The (110) face of Ni1 Pd1 Sb1 in F4̄3m (8.3 Å film) was studied in HISS, where its electronic DOS in a window of about ±0.2 eV centered on the Fermi energy equals 0.494 states/eV per atom.
The (110) surface of TaPtZn2 in P4mm (4.0 Å film) was studied in DFT-r2SCAN, where its WF equals 4.42 eV.
Within DFT-HSE06, the (112̄0) face of Ba1 Ir1 in R3̄m (8.7 Å film) is found to have a net magnetization of 0.26 Bohr magnetons per atom.
Within DFT-r2SCAN, a (101̄0)-cut slab of Cu1 Pt2 Si2 Sr1 (about 11 Å thick (on the ordered crystal's own axes), with Co for the outermost Pt) (remark: doubtful) is found to have a degree of spin polarisation around E_F of -22.63 %.
Al1 Ga1 In2 N2 P2 in Pm was studied in DFT-r2SCAN, where its formation energy referenced to the R3m phases of Ga₃AlN₂P₂ and In₃AlN₂P₂ equals -12.98 meV atom⁻¹.
Within DFT-r2SCAN, the (100) surface of Ti2Co2Pd in P4/mbm (6.7 Å film) is found to have an average nearest-neighbor distance of 2.435 Å, a height difference between the highest and lowest nuclei in the film of 5.202 Å and a min. internuclear distance of 2.336 Å.
The (110) face of Fe2 Pd1 Ti3 in P4/mmm (8.1 Å film) was studied in DFT-HSE06, where its theoretical electronic band gap equals 0.00 eV.
A (010)-cut slab of Cr1 Rh2 (about 14 Å thick ({10-10} on the underlying hexagonal axes)) was studied in DFT-PBEsol, where its unit-cell edge length a equals 2.661 Å, its cell parameter along the b axis equals 4.219 Å, its average nearest-neighbor distance equals 2.587 Å and its z_max − z_min of the atomic positions equals 12.16 Å.
The (110) surface of Sc2RhZn in Fm-3m (9.2 Å film) was studied in DFT-r2SCAN, where its γ_surf equals 1.41 J/m².
Within DFT-r2SCAN, Co2 Ir1 in C2/m is found to have a net magnetization of 1.48 Bohr magnetons per atom.
Within AM05, Fe4 Mn1 Ti1 in F4̄3m (remark: doubtful) is found to have an electronic DOS in a window of about ±0.4 eV centered on the Fermi energy of 0.869 states/eV per atom, a degree of spin polarisation around E_F of 16.47 % and a largest on-site spin moment of 3.334 μ_B.
Within DFT-PBEsol, a (110)-cut slab of Ag8 Au1 (about 12 Å thick ({100} on the underlying cubic axes)) is found to have a unit-cell edge length a of 4.066 Å, a cell parameter along the b axis of 12.15 Å, an average nearest-neighbor distance of 2.845 Å and a z_max − z_min of the atomic positions of 10.07 Å.
The (100) face of Cr1 I3 Rb1 in C2/m (6.8 Å film) was studied in HSE12 (remark: doubtful: it includes the strain energy of another functional's geometry), where its γ_surf equals 0.08 J/m².
A neutral O vacancy (site 2 of 3) in Sr3OsO6 in P-1 (30-atom cell) was studied in DFT-HSE06, where its electronic DOS in a window of about ±0.4 eV centered on the Fermi energy equals 0.066 states/eV per atom, its degree of spin polarisation around E_F equals 99.86 %, its net spin magnetisation per cell equals 8 μ_B and its largest on-site spin moment equals 1.649 μ_B.
Within rev-vdW-DF2, a Si atom occupying a Sn lattice site (SiSn) in Mg1 Sb2 Sn1 in I4̄2d (1 in 10) is found to have a theoretical maximum gap around the Fermi energy of 0.361 eV and a theoretical electronic gap between occupied and empty levels of 0.361 eV.
A neutral Mg antisite on the Sr site (MgSr) in Ba1 Mg1 O6 Sr1 Ta1 in F4̄3m (40-atom cell) was studied in DFT-r2SCAN, where its mean outward relaxation of the nearest neighbours around the defect equals 0.023 Å and its largest displacement magnitude among host-lattice atoms equals 0.217 Å.
Within r2SCAN+D3(BJ), a neutral P-site vacancy (VP) (site 4 of 5) in P5 Sb1 in Cm (60-atom cell, Sb-rich) is found to have an E_f of 1.49 eV.
Within MACE-MPA-0 (machine-learned potential), Au7 Bi2 Cd1 Pd8 in Cm is found to have a Voigt–Reuss–Hill shear modulus of 24.15 GPa, a modulus of elasticity (Hill average) of 67.92 GPa, a largest normal-mode wavenumber at the simulation cell's Brillouin-zone center of 148.1 cm-1, a formation energy referenced to the I4/mmm phases of Pd₄Au₄Bi and Pd₄Cd₄Bi of -14.61 meV atom⁻¹, a VRH Poisson's ratio of 0.406 and a polycrystalline P-wave velocity of 3.281 km/s.
Within DFT (LDA), Cd1 Cl6 Sn1 in R3̄ (remark: doubtful) is found to have a directionally averaged hole effective mass (harmonic mean) of 2.316 m₀.
Within DFT-r2SCAN, a Hg atom occupying a Tl lattice site (HgTl) in I3 Li2 Tl1 in P4̄m2 (1 in 4) is found to have a substitution energy of 1.88 eV.
S5 Ta1 Te1 Zr2 in Cm was studied in rVV10, where its ΔH_f equals -1.33 eV atom⁻¹.
A neutral Zn-site vacancy (VZn) (site 3 of 6) in S3 Se1 Te2 Zn6 in Cm (24-atom cell) was studied in DFT-r2SCAN, where its mean outward relaxation of the nearest neighbours around the defect equals -0.056 Å and its largest displacement magnitude among host-lattice atoms equals 0.311 Å.
Within DFT-PBEsol, Ni3Au2CuSn6 in P-31m is found to have an electronic DOS in a window of about ±0.4 eV centered on the Fermi energy of 0.431 states/eV per atom, a Voigt–Reuss–Hill shear modulus of 42.85 GPa, a modulus of elasticity (Hill average) of 114.1 GPa, a second-order elastic constant C11 of 154.2 GPa, a second-order elastic constant C12 of 92.48 GPa and a second-order elastic constant C13 of 85.99 GPa.
A neutral Ba self-interstitial (Baᵢ) in Ba2 Mg4 Sb1 Sn3 in P4̄m2 (30-atom cell) was studied in DFT-r2SCAN, where its largest displacement magnitude among host-lattice atoms equals 1.281 Å.